Task: estimate the rigid-ion Morse (force field) result for monoclinic ordered Sn0.25Ge0.75O2 (C2/m, #12) (-1% [001] uniaxial strain).
Answer: volume 10.0 A^3/atom

Q: What does PET-MAD-S 1.6 (machine-learned potential) give for KLaZrTiO6 (I-4) (-1.5% biaxial strain in the (001) plane)?
A: The volume is 12.6 A^3/atom.

Q: What does optB88-vdW give for chalcopyrite CdGeAs2?
A: The volume is 26.8 A^3/atom.

Task: estimate the DFT-PBEsol result for tetragonal NbVO4 (I4_1md, #109) (-4.5% [001] uniaxial strain).
Answer: volume 10.6 A^3/atom

Task: estimate the Stillinger-Weber (force field) result for trigonal ordered Hg0.25Zn0.75S (P3m1, #156) (+1.5% biaxial strain parallel to (0001)).
Answer: volume 21.4 A^3/atom

Q: What does rVV10 give for orthorhombic GeO (Cmce, #64)?
A: The volume is 15.6 A^3/atom.

Task: estimate the MACE-MPA-0 (machine-learned potential) result for orthorhombic Ag2InSb (Pmma, #51).
Answer: volume 24.4 A^3/atom

Q: What does DFT-PBEsol give for ScCu3Se3 (R-3) (-1.5% biaxial strain in the (0001) plane)?
A: The volume is 17.5 A^3/atom.